| crystal | space group | functional | remark | energy of mixing from Hg2SeTe and Hg2STe in the I-42d structure [meV/atom] |
|---|---|---|---|---|
| monoclinic Hg4SeSTe2 | C2, no. 5 | PBEsol+D3 | doubtful: it includes the strain energy of another functional's geometry | 0.633 |